Compound; Symmetry; Theory; ΘD (elastic) [K]
Mg2PbZnSe4; I-42m, no. 121; LDA; 114.0
In4BAs5; R3m, no. 160; PBEsol; 233.8
TaGa2Al; I4/mmm; PBEsol; 425.0
Sc4P3N; Pm-3m, no. 221; HISS; 645.1
Y2SbTe; R3m, no. 160; PBEsol; 258.4
Rb2H2S; C2/c; PBEsol; 189.6
KGeP; P3m1, no. 156; LDA; 320.8
Pt2CuAl5; Pm; PBEsol; 329.1
Mg2SnGeN4; I-4; PBEsol; 537.7
CaFeOS; P21, no. 4; PBEsol; 379.1
SrMgNBr; R-3m; PBEsol; 334.4
IrPdGeSi; Pmn21; PBEsol; 372.6
ordered Ba0.5Sr0.5Te; R3m, no. 160; PBEsol; 181.1
BaCa2C3N6; C2/m, no. 12; PET-OMAD-S (machine-learned potential); 316.5
Mo2RhNi; P4/mmm, no. 123; PBEsol; 473.6
LuZrN2; R-3m; PBEsol; 589.8
SrGaAlS4; P4/nbm, no. 125; PBEsol; 315.2
Hf3TaC4; Pmmm, no. 47; PBEsol; 566.7
HfCuGa2; P4/mmm, no. 123; HSE06; 356.6
ordered ScSe0.5S0.5; R-3m, no. 166; HSE06; 404.8
Al4P2AsSb; P-4m2; PBEsol; 398.7
Ti3InO; Cmmm; PBEsol; 397.4
Ti2VPt; P4/mmm, no. 123; HSE06; 347.3
Sr2PdPt; R3m, no. 160; HSE06; 129.2